Crystal & Symmetry & Case & Method & Remark & net magnetic moment of the simulation cell (spin only) [μB] & Maximum atom-resolved spin moment [μB] \\
\hline
In4Al3P7 & R3m & O substituting for P (site 4 of 7), 1 in 21 & HSE & doubtful & 0.500 & 0.022 \\